Calculated properties

greenockite (cadmium sulphide) by PBE+D4 → calculated min. direct gap 1.191 eV [experiment: band gap = 2.4 eV (295 K)]
AlF3 (space group Pm-3m) by GW (G0W0 from PBEsol) → calculated min. direct gap 13.36 eV [experiment: AlF3 (R-3c): band gap = 11.0 eV (approximate value)]
ordered In$_{0.5}$Ga$_{0.5}$P$_{0.5}$As$_{0.5}$ (space group P3m1, No. 156) by HSE06+D3(BJ) → calculated min. direct gap 0.948 eV
ScInSi$_{2}$O$_{7}$ (space group C2, No. 5) by DFT (PBE) → calculated min. direct gap 3.477 eV
Cd$_{3}$SSe$_{2}$ (space group R3, No. 146), ε$_{biax}$ = +3% in the (0001) plane, all other strains zero by DFT (r2SCAN) → calculated min. direct gap 1.076 eV
Cs$_{2}$TlBiF$_{6}$ (space group Fm$\bar{3}$m, No. 225) by GW (G0W0 from PBE) → calculated min. direct gap 4.103 eV
calcium zirconate (CaZrO$_{3}$) (space group P4mm, No. 99) by HSE06@PBE → calculated min. direct gap 5.669 eV
wurtzite AlP (space group P63mc) by DFT-LDA → calculated min. direct gap 2.311 eV [experiment: AlP (F-43m): smallest direct gap = 3.6 eV (298 K, at zone centre)]
BiSb3S6, sheet by HSE06@PBE → calculated min. direct gap 1.934 eV
PbSi5N8 (space group R-3m) by HSE06@PBE → calculated min. direct gap 2.315 eV
ordered Sn$_{0.75}$Si$_{0.25}$C (space group P$\bar{4}$3m, No. 215) by HSE06@PBE → calculated min. direct gap 2.406 eV
ordered Ga$_{0.5}$Al$_{0.5}$N (space group P3m1, No. 156), uniaxial strain ε = -1% along [0001] by HSE06@PBE → calculated min. direct gap 4.198 eV